Computed values

[PBEsol] diffusion of the pair of substitutional Cl and a vacancy on Si sites along the (011) twin boundary in C54 TiSi2, a < b < c (remark: not checked against measurements): ΔE_seg (reference: same defect in bulk TiSi2, negative = segregation favored) = -1.01 eV